Crystal; Space group; System; Method; Computed E_g (direct) [eV]
BiTlF6; Fm-3m; +2.4% strain applied along the [001] axis; r2SCAN; 3.259